| crystal | space group | system | method | result |
|---|---|---|---|---|
| ZnGeO$_{3}$ | Amm2 | [010] axis strained uniaxially by +2% | DFT-LDA | E$_{strain}$ 3.621 meV atom⁻¹; uniaxial tensile stress (negative in compression) 4.293 GPa |
| tetragonal scheelite BiVO$_{4}$ | - | -1% isotropic strain within the (001) plane | r²SCAN | E$_{strain}$ 1.872 meV atom⁻¹; ⟨σ$_{∥}$⟩ (tension positive) -2.389 GPa |
| BeZnS$_{2}$ | P-4m2 | -1.5% isotropic strain within the (001) plane | rSCAN | E$_{strain}$ 3.480 meV atom⁻¹; ⟨σ$_{∥}$⟩ (tension positive) -2.138 GPa |
| half-Heusler YPdSb | F-43m | -3.6% isotropic strain within the (001) plane | SevenNet-l3i5 (machine-learned potential) | E$_{strain}$ 25.76 meV atom⁻¹; ⟨σ$_{∥}$⟩ (tension positive) -4.894 GPa |
| Cu$_{2}$CdSnTe$_{4}$ | I-42m | [100] axis strained uniaxially by +0.75% | GGA-PBEsol | E$_{strain}$ 0.154 meV atom⁻¹; uniaxial tensile stress (negative in compression) 0.237 GPa |
| cubic Si$_{3}$N$_{4}$ | - | [001] axis strained uniaxially by +1.6% | MS0 | E$_{strain}$ 3.106 meV atom⁻¹; uniaxial tensile stress (negative in compression) 7.235 GPa |
| Ti$_{2}$Ge$_{5}$C$_{7}$ | R3m | -2.4% isotropic strain within the (0001) plane | r²SCAN | E$_{strain}$ 19.99 meV atom⁻¹; ⟨σ$_{∥}$⟩ (tension positive) -11.33 GPa |
| Hf2SiO | P63/mmc | +1.5% biaxial strain in the (0001) plane, other dimensions held | PET-OMat-S (machine-learned potential) | E$_{strain}$ 6.671 meV atom⁻¹; ⟨σ$_{∥}$⟩ (tension positive) 4.644 GPa |
| B$_{6}$P$_{2}$AsSb$_{3}$ | P3m1 | -2.4% isotropic strain within the (10-10) plane | r²SCAN | E$_{strain}$ 18.97 meV atom⁻¹; ⟨σ$_{∥}$⟩ (tension positive) -8.633 GPa |
| SO$_{3}$ | P2$_{1}$/c | +1% isotropic strain within the (010) plane | r²SCAN+D3(BJ) | E$_{strain}$ 0.225 meV atom⁻¹; ⟨σ$_{∥}$⟩ (tension positive) 0.289 GPa |
| Cs2SrPb2Se4 | C2/m | -1.5% biaxial strain in the (001) plane | r²SCAN | E$_{strain}$ 2.184 meV atom⁻¹; ⟨σ$_{∥}$⟩ (tension positive) -0.644 GPa |
| BSe | R-3m | +0.8% isotropic strain within the (0001) plane | rev-vdW-DF2 | E$_{strain}$ 1.661 meV atom⁻¹; ⟨σ$_{∥}$⟩ (tension positive) 2.076 GPa |
| Mg5SeTe4 | I-4m2 | -1% biaxial strain in the (001) plane | PBEsol+D3 | E$_{strain}$ 0.763 meV atom⁻¹; ⟨σ$_{∥}$⟩ (tension positive) -0.370 GPa |
| rubidium lithium yttrium chloride (RbLi2YCl6) | R-3, rhombohedral | +5.4% shear strain between [0001] and [1-100] | GGA-PBEsol | E$_{strain}$ 1.406 meV atom⁻¹; shear stress component 0.292 GPa |
| Ge2N2O | Cmc21 | +2% uniaxial strain along [010] | r²SCAN | E$_{strain}$ 2.626 meV atom⁻¹; uniaxial tensile stress (negative in compression) 3.234 GPa |
| Li7TaO6 | R3 | +2.4% biaxial strain in the (0001) plane | r²SCAN+rVV10+SOC | E$_{strain}$ 5.915 meV atom⁻¹; ⟨σ$_{∥}$⟩ (tension positive) 4.186 GPa |
| open-framework Si (Si24) | - | +0.5% isotropic strain within the (010) plane | GFN1-xTB (tight binding) | E$_{strain}$ 0.497 meV atom⁻¹; ⟨σ$_{∥}$⟩ (tension positive) 0.662 GPa |
| TeSe3O8 | Ama2 | -2% uniaxial strain along [010] | r²SCAN+D3(BJ) | E$_{strain}$ 0.545 meV atom⁻¹; uniaxial tensile stress (negative in compression) -0.587 GPa |
| Al$_{2}$PSb | P3m1 | [11-20] axis strained uniaxially by -3% | TM | E$_{strain}$ 6.985 meV atom⁻¹; uniaxial tensile stress (negative in compression) -3.119 GPa |
| Ga$_{3}$AlPN$_{3}$ | Pm | +1.6% [100] uniaxial strain, lateral dimensions fixed | GGA-PBEsol | E$_{strain}$ 3.155 meV atom⁻¹; uniaxial tensile stress (negative in compression) 4.798 GPa |
| AgCu2PS4 | Pmn21 | +1.6% biaxial strain in the (001) plane | r²SCAN | E$_{strain}$ 3.969 meV atom⁻¹; ⟨σ$_{∥}$⟩ (tension positive) 2.114 GPa |
| InAlN$_{2}$ | P3m1 | +1.6% [1-100] uniaxial strain, lateral dimensions fixed | GGA-PBEsol | E$_{strain}$ 2.633 meV atom⁻¹; uniaxial tensile stress (negative in compression) 4.128 GPa |
| thortveitite-type Sc$_{2}$Ge$_{2}$O$_{7}$ | C2/m | +0.75% isotropic strain within the (100) plane | GGA-PBEsol | E$_{strain}$ 0.764 meV atom⁻¹; ⟨σ$_{∥}$⟩ (tension positive) 1.311 GPa |
| MgHgO$_{2}$ | R-3m | +2% [1-100] uniaxial strain, lateral dimensions fixed | r²SCAN | E$_{strain}$ 2.173 meV atom⁻¹; uniaxial tensile stress (negative in compression) 2.924 GPa |